DFT results

- Rb2HfIBr5 [I4mm], +1.5% shear strain between [110] and [001]: r2SCAN mean electronic relative permittivity 3.249, long-wavelength refractive index (mean over directions) 1.802